Simulation summary

wurtzite gallium nitride, Au incorporated on the Ga sublattice, [defect] = 1×10²⁰ cm⁻³, q = -2, ignoring scattering from mobile carriers by PBEsol (partly with r2SCAN force constants) + T-matrix and Boltzmann transport (remark: the same calculation in r2SCAN missed its lab check on dopants that give free carriers; the defect's scattering is probably a little low; from a small supercell, whose images affect the defect strongly; rough, as an atom is too loosely held to be harmonic) → average rate of phonon scattering by defects at 1 THz from bond-stiffness changes alone 0.23 ns⁻¹, average rate of phonon scattering by defects at 1.5 THz from bond-stiffness changes alone 3.6 ns⁻¹, average rate of phonon scattering by defects at 2 THz from bond-stiffness changes alone 24 ns⁻¹, average rate of phonon scattering by defects at 3 THz from bond-stiffness changes alone 75 ns⁻¹, average rate of phonon scattering by defects at 4 THz from bond-stiffness changes alone 98 ns⁻¹, average rate of phonon scattering by defects at 6 THz from bond-stiffness changes alone 82 ns⁻¹
C [Fd-3m], Te on C's site, charge +1, 1 unpaired electron, no free-carrier scattering, 1e20 defects/cm³ by HSE06 (partly with r2SCAN force constants) + T-matrix and Boltzmann transport (remark: the same calculation in r2SCAN missed its lab check on dopants that give free carriers; leaves out scattering by the defect's spin or reorientation; from a small supercell, whose images affect the defect strongly) → average rate of phonon scattering by defects at 4 THz from bond-stiffness changes alone 8.9 ns⁻¹, average rate of phonon scattering by defects at 6 THz from bond-stiffness changes alone 290 ns⁻¹, average rate of phonon scattering by defects at 8 THz from bond-stiffness changes alone 190 ns⁻¹, average rate of phonon scattering by defects at 12 THz from bond-stiffness changes alone 160 ns⁻¹, average rate of phonon scattering by defects at 16 THz from bond-stiffness changes alone 140 ns⁻¹, average rate of phonon scattering by defects at 24 THz from bond-stiffness changes alone 120 ns⁻¹
bixbyite indium oxide, La incorporated on the In sublattice, 1 × 10²⁰ cm⁻³ defects in the +2 charge state on C2 indium sites, excluding phonon scattering by free carriers by HSE06 (partly with r2SCAN force constants) + T-matrix and Boltzmann transport (remark: the same calculation in r2SCAN missed its lab check on dopants that give free carriers; the defect's scattering is probably a little low) → average rate of phonon scattering by defects at 0.5 THz from bond-stiffness changes alone 0.37 ns⁻¹, average rate of phonon scattering by defects at 1 THz from bond-stiffness changes alone 7.7 ns⁻¹, average rate of phonon scattering by defects at 1.5 THz from bond-stiffness changes alone 66 ns⁻¹, average rate of phonon scattering by defects at 2 THz from bond-stiffness changes alone 110 ns⁻¹, average rate of phonon scattering by defects at 3 THz from bond-stiffness changes alone 120 ns⁻¹, average rate of phonon scattering by defects at 4 THz from bond-stiffness changes alone 100 ns⁻¹